First-principles data

| crystal | space group | case | functional | remark | result |
|---|---|---|---|---|---|
| hexagonal KNbS2 | P-6m2 | - | PET-OMat-S (machine-learned potential) | - | second-order elastic constant C44 37.85 GPa; ν_VRH 0.278; isotropic aggregate V_P 5.609 km/s; polycrystalline shear wave velocity 3.113 km/s; Θ_D (elastic) 376.8 K |
| CS2 | P42/mnm | - | PET-MAD-S 1.6+D3(BJ) (machine-learned potential) | doubtful: it relaxed to a cell whose proportions differ from the given one's by over 8% | average volume per atom 26.6 Å^3/atom |
| orthorhombic Mn3Fe3PdNi | Cmcm | - | MACE-MPA-0 (machine-learned potential) | - | B_0 137 GPa |
| AgNi2IO6 | R3 | +1% biaxial strain in the (0001) plane | HISS | not the ground state | theoretical band gap E_g 3.27 eV |
| tetragonal FeRh3Al2 | P4/mmm | (001)-plane biaxial strain: -1.6% | DFT (LDA) | - | N(E) within ~0.2 eV of E_F 0.493 states/eV per atom; electron spin polarization in an energy window around E_F -56.11 %; maximum site-projected spin moment 2.926 μ_B; MCA energy (positive for easy-axis anisotropy) 0.014 meV per atom; magnetocrystalline anisotropy energy density (positive for an easy axis) 0.181 MJ/m³; orbital moment of the most magnetic element 0.070 μ_B |
| orthorhombic Mg2Pb2S3Se | Cmm2 | - | hybrid DFT (HSE06) | - | CBM effective mass 0.46 m_e |
| trigonal ZrMoSi2C4 | P3m1 | - | DFT (PBEsol) | - | formation energy per atom 0.20 eV per atom |
| TaTi3C2Si2 | Pmm2 | - | MACE-MPA-0 (machine-learned potential) | without LO-TO splitting | highest Γ-point phonon frequency 542 cm⁻¹ |
| monoclinic HfZrSn2S8 | C2/m | (001)-plane biaxial strain: -1.2% | DFT (r2SCAN) | - | theoretical band gap E_g 0.68 eV |
| orthorhombic Fe2Ni5Pd5 | Pmmm | Pmmm chemical order, 33% hetero-pairs | DFT (r2SCAN) | - | average volume per atom 12.7 Å^3/atom |
| trigonal Ti2SiCrC4 | P3m1 | - | hybrid DFT (HSE06) | - | magnetization M 0.25 μB per atom |
| MnP-type nickel monosilicide | Pnma | applied [001]–[010] shear of +4.5% | hybrid DFT (HSE06) | - | N(E) within ~0.2 eV of E_F 0.193 states/eV per atom |
| cubic ReW3O12 | Im-3m | - | DFT (PBEsol) | - | B_0 251 GPa |
| hexagonal Mn4SnC2As | P-6m2 | - | DFT (LDA) | not the ground state | B_0 175 GPa |
| tetragonal CePtPO | P4/nmm | pressure: 16 GPa | SCAN+rVV10 | - | N(E) within ~0.2 eV of E_F 0.694 states/eV per atom |
| triclinic AuFeClBr3 | P1 | - | r²SCANh | - | maximum site-projected spin moment 3.915 μ_B |